Calculated properties

Compound & Space group & Case & Functional & Remark & Result \\
\hline
orthorhombic Bi3InS6 & Cmc21 & - & r2SCAN+rVV10 & - & switching energy barrier ΔE (upper limit) 171 meV atom⁻¹; upper limit on the depth of the polar energy well 67.2 meV atom⁻¹; ideal polarisation reversal field (upper limit) 396 MV/cm; energy of the nonpolar reference structure relative to the polar phase 152 meV atom⁻¹ \\
orthorhombic SrSc2S4 & Pnma & electron carriers & r2SCAN with spin–orbit coupling & - & Seebeck coefficient S at T = 900 K and doping concentration 1e+18 cm⁻³ -613 uV/K; Seebeck coefficient S at T = 900 K and doping concentration 1e+19 cm⁻³ -416 uV/K; Seebeck coefficient S at T = 900 K and doping concentration 1e+20 cm⁻³ -226 uV/K; Seebeck coefficient S at T = 900 K and doping concentration 1e+21 cm⁻³ -97 uV/K \\
orthorhombic InNbB2O6 & Pmn21 & - & DFT-r2SCAN & signs depend on the cell's orientation & r51 -12.5 pm/V; r33 -4.74 pm/V; r42 -1.68 pm/V; r23 1.15 pm/V; r13 -0.68 pm/V \\
hexagonal TlGe3TaO9 & P-6c2 & at 300 K & DFT-r2SCAN & - & 50% quantile of the κL-weighted phonon frequency distribution for a 100 nm grain size 124 cm⁻¹; 90% quantile of the κL-weighted phonon frequency distribution for a 100 nm grain size 311 cm⁻¹ \\
KAu5 & P6/mmm & - & PBEsol with spin–orbit coupling & - & phonon energy at which the cumulative resistivity at 77 K reaches 50% of its total 7.4 meV \\
triclinic AuSeO3 & P-1 & free holes & HSE06 with spin–orbit coupling & - & (PF/τ)_max (300 K) 8.5 ×10¹⁰ W/(m K² s); (PF/τ)_max (600 K) 14 ×10¹⁰ W/(m K² s); (PF/τ)_max (900 K) 15 ×10¹⁰ W/(m K² s) \\
melilite-type Ca2ZnSi2O7 & - & - & DFT-r2SCAN & - & peak center of the strongest Raman line 909 cm⁻¹; area percentage of the strongest Raman peak 27; scattering efficiency of the strongest Raman-active phonon 28 ×10⁻⁹ per cm per sr; total Raman scattering efficiency 110 ×10⁻⁹ per cm per sr; average electronic permittivity εel 2.88 \\
monoclinic Bi2FeO(SeO3)2Cl3 & P21/m & - & r2SCAN+U+rVV10 & - & Se rms displacement from equilibrium along a, ⟨u_a²⟩^(1/2), at 298 K 0.097 angstrom; Se rms displacement from equilibrium along b, ⟨u_b²⟩^(1/2), at 298 K 0.079 angstrom; root-mean-square displacement of selenium along the c axis at 298 K 0.088 angstrom; Cl rms displacement from equilibrium along a, ⟨u_a²⟩^(1/2), at 298 K 0.117 angstrom; Cl rms displacement from equilibrium along b, ⟨u_b²⟩^(1/2), at 298 K 0.136 angstrom; root-mean-square displacement of chlorine along the c axis at 298 K 0.127 angstrom \\
monoclinic BaSrCuO3 & C2/m & - & DFT-r2SCAN & - & Ba rms displacement from equilibrium along a, ⟨u_a²⟩^(1/2), at 298 K 0.075 angstrom; Ba rms displacement from equilibrium along b, ⟨u_b²⟩^(1/2), at 298 K 0.081 angstrom; root-mean-square displacement of barium along the c axis at 298 K 0.080 angstrom; Sr rms displacement from equilibrium along a, ⟨u_a²⟩^(1/2), at 298 K 0.074 angstrom; Sr rms displacement from equilibrium along b, ⟨u_b²⟩^(1/2), at 298 K 0.080 angstrom; root-mean-square displacement of strontium along the c axis at 298 K 0.079 angstrom \\
Ba2Cd2As3 & C2/m & - & HSE06 with spin–orbit coupling & - & 600 K conductivity-to-relaxation-time ratio (undoped) 0.011 ×10¹⁸ per Ω m s; 900 K conductivity-to-relaxation-time ratio (undoped) 0.15 ×10¹⁸ per Ω m s \\
tetragonal Ag2MnAlTe4 & I-4 & - & r2SCAN+rVV10 & - & single-axis rms displacement u_rms (Ag, 0 K) 0.053 angstrom; single-axis rms displacement u_rms (Mn, 0 K) 0.053 angstrom; single-axis rms displacement u_rms (Al, 0 K) 0.058 angstrom; single-axis rms displacement u_rms (Te, 0 K) 0.045 angstrom \\
monoclinic CaMg4S5 & C2/m & - & DFT-r2SCAN & - & specific heat cv at 298 K 0.759 J/(g K) \\